PET-OMat-S (machine-learned potential) run on SnWTe8 in P422, no. 89 finished: lowest optical phonon at the zone centre (negative if imaginary) = 19.50 cm⁻¹
GFN1-xTB (tight binding) run on GeTi3O8 in P312, -3% uniaxial strain along [0001] finished: lowest optical phonon at the zone centre (negative if imaginary) = -65.46 cm⁻¹